Simulation summary

Task: estimate the GFN1-xTB (tight binding) result for ordered InP0.75As0.25 (space group R-3m).
Answer: elastic modulus C44 93.01 GPa, ν (Hill average) 0.295, longitudinal wave velocity of the polycrystalline aggregate 4.920 km s⁻¹, transverse wave speed cT in a polycrystalline solid 2.653 km s⁻¹ and Debye temperature from elastic constants 325.7 K